Computed values

Experimentally, Ta (Im-3m) has a = 3.303 Å (293 K, X-ray diffraction) and a density of 16600 kg/m³ (at STP). bcc Ta was studied in GGA-PBEsol, where its a-axis length equals 3.283 Å, its density equals 16.98 g cm⁻³, its mean nearest-neighbour (NN) spacing equals 2.843 Å and its shortest interatomic contact equals 2.843 Å.

tetragonal ZnCdMg6O8 in P4/mmm was studied in GGA-PBE, where its a-axis length equals 4.364 Å and its unit cell dimension c equals 8.680 Å.

Within GGA-PBE, monoclinic Zr2Hf5N7 in C2/m is found to have an a-axis length of 14.04 Å, a b-axis lattice constant of 3.212 Å, a unit cell dimension c of 7.902 Å and a lattice angle β of the conventional cell of 112.0 degrees.

In the lab, unstrained WSi2 (C11, I4/mmm) shows a = 3.211, c = 7.868 Å. tetragonal WSi2 in I4/mmm (under +2% of biaxial strain in the (001) plane) was studied in GGA-PBEsol, where its a-axis length equals 3.266 Å and its unit cell dimension c equals 7.769 Å.

Within GGA-PBEsol, Fe substituting for Co (next to 8 Co, 3 Ge and 2 Si) in Co4SiGe in Pmc21 (12.5% Fe) is found to have an a-axis length of 3.720 Å, a b-axis lattice constant of 7.079 Å, a unit cell dimension c of 4.890 Å, an average distance from the dopant site to its 13 nearest neighbors of 2.524 Å and a relative change in mean atomic volume of 0.590 %.

As measured, CuBa2HgO4 (P4/mmm) has a = 3.878, c = 9.507 Å. Within GGA-PBEsol, tetragonal CuBa2HgO4 in P4/mmm is found to have an a-axis length of 3.871 Å and a unit cell dimension c of 9.626 Å.

orthorhombic ordered Ta0.5Nb0.5N in Amm2 was studied in GGA-PBE, where its a-axis length equals 2.951 Å, its b-axis lattice constant equals 5.777 Å, its unit cell dimension c equals 10.23 Å, its density equals 11.49 g cm⁻³, its mean nearest-neighbour (NN) spacing equals 2.232 Å and its shortest interatomic contact equals 2.230 Å.

Within r2SCAN meta-GGA, Sn-site In (In_Sn) in cubic ordered Sn0.5Ge0.5 in F-43m (12.5% In doping) is found to have an a-axis length of 6.125 Å, an average distance from the dopant site to its 4 nearest neighbors of 2.623 Å and a relative change in mean atomic volume of -0.091 %.

trigonal MoWS2Se2 in P3m1 was studied in PBE+D3(BJ), where its a-axis length equals 3.212 Å and its unit cell dimension c equals 24.88 Å.

C-site B (B_C) (next to 3 Mo and 3 Zr) in rhombohedral MoZr3C4 in R-3m (25% B doping) was studied in r2SCAN meta-GGA, where its a-axis length equals 3.280 Å, its unit cell dimension c equals 32.34 Å, its average distance from the dopant site to its 6 nearest neighbors equals 2.335 Å and its relative change in mean atomic volume equals 2.125 %.

Within PBE+D3(BJ), monoclinic PtTiSTe3 in Pm is found to have an a-axis length of 5.952 Å, a b-axis lattice constant of 3.761 Å and a unit cell dimension c of 6.252 Å.

Mg substituting for Ag in AgCdVO4 in Pnma (1 in 4) was studied in GGA-PBE, where its a-axis length equals 10.18 Å, its b-axis lattice constant equals 6.933 Å, its unit cell dimension c equals 5.470 Å, its average distance from the dopant site to its 4 nearest neighbors equals 2.070 Å and its relative change in mean atomic volume equals -1.282 %.